DFT results

Crystal	System	Theory	Remark	Work function Φ [eV]
PtS6V2	tin substitutional on vanadium in a sheet, sublattice concentration 1/6	vdW-DF2	doubtful	6.13